| Formula | Symmetry | Method | Remark | Harmonic mean of the directional hole effective masses [m_0] |
|---|---|---|---|---|
| Ge₃Si₃N₈ | R3 | LDA | doubtful | 1.402 |